Computed values

With HSE06 on r2SCAN geometries, we obtain for an In atom (with a share of the trapped electrons; neighbours O at 2.15, 2.24, 2.24 and 2.34 Å; nearest metal In at 3.10 Å; 3.28 Å from the defect) at interstitial H (charge -1; as a hydroxyl; nearest metals In at 2.5 Å, In at 2.6 Å, In at 2.6 Å, In at 2.7 Å and In at 3.0 Å) in amorphous In2O3 (remark: such values missed their lab check, which had only other elements; a learned potential made the glass; it may ionize in a larger cell; metals trap two of the electrons, and in HSE06 such forms are almost never as stable as charge +1; includes a lasting rearrangement of the glass) a quadrupole coupling C_Q of ¹¹⁵In of -232 MHz and a field-gradient asymmetry η of 0.35.
Calculations on an In atom (bonded to 6 O; 1.88 Å from the defect) at an O vacancy (charge +2; the missing O was bonded to 3 In and 1 Ga; nearest metals In at 1.9 Å, In at 2.2 Å, Ga at 2.4 Å, In at 2.6 Å and In at 3.3 Å) in a-InGaO (In:Ga = 3:1) with DFT-r2SCAN (remark: such values missed their lab check, which had only other elements; a learned potential made the glass) yield a quadrupole coupling C_Q of ¹¹⁵In of 348 MHz and a field-gradient asymmetry η of 0.88.